When a chalcopyrite ZnGeSb2(111) slab is calculated with GGA-PBEsol, the surface formation energy is 0.62 J/m^2.

We ran r²SCAN on a Mo3Zn2N(310) slab (P4132) and found that its work function φ is 4.46 eV.

We ran AMSET without the carriers' screening of phonons (r2SCAN's bands fitted to HSE06's, with spin-orbit coupling) on La3GaTe6 (Cmc21) and found that its electron mobility at 900 K (AMSET) is 6 cm²/Vs, its AMSET power factor at 900 K and optimal electron doping is 6.7 μW/(cm K²), its n-type Seebeck coefficient S (10¹⁹ cm⁻³, 900 K, AMSET) is -461 μV/K, its peak dimensionless figure of merit for electron carriers at 900 K with an assumed phonon thermal conductivity κph is 0.52, its electron drift mobility along the second-best axis at T = 900 K from AMSET is 7 cm²/Vs and its polar optical phonon scattering rate of electrons in the pure crystal at 900 K is 305.4 per ps.

When argutite (germanium(IV) oxide) (gap: HSE06, wavelength: 589, thickness: 500) is calculated with r2SCAN with independent particles and HSE06's gap, at 589 nm, the real part of the refractive index at 589 nm (provided the direct gap exceeds the photon energy) is 1.934 and the birefringence Δn at 589 nm for a photon energy below the direct gap is 0.074.

When Fe6SiB2 (P-62m) is calculated with r²SCAN, the largest atomic magnetic moment is 2.77 Bohr magnetons, the μ_0M_s is 1.72 T, the absolute spin polarisation at the Fermi level is 32 % and the energy change from FM to the most stable non-FM ordering is 145 meV per magnetic atom.

We ran r2SCAN+rVV10, from the optical spectrum on PbY2O2 (I4/mmm) and found that its ħω_p (Drude) is 4.99 eV.

We ran r2SCAN+rVV10 on Ge2SeS (Pmc21) and found that its theoretical density is 4.75 g cm⁻³, its energy relative to the most stable decomposition products is 31 meV per atom and its crystal binding energy relative to isolated atoms is 3.72 eV atom⁻¹.

When Ca3Ge9B36C (R3m) is calculated with r2SCAN, of the electrons alone, at long wavelengths, the refractive index anisotropy (Δn) is 0.057 and the refractive index is 2.982.

When Li5Cu2Fe5O12 (C2) is calculated with HSE (remark: with a line 93% as strong at 341 cm⁻¹), the HSE06 frequency of the most intense IR mode is 388 cm⁻¹.

We ran r2SCAN+U on Ba2MgMoO6 (Fm-3m) and found that its bulk modulus B0 is 134 GPa.

When LaAg2Zn3 (P6/mmm) is calculated with r2SCAN with the coupling to phonons, the linear specific heat coefficient γel (r2SCAN, incl. any SOC correction) is 10.39 mJ/(mol K²).

When SbB3O6 (C2) is calculated with r2SCANh, the theoretical bandgap is 5.26 eV.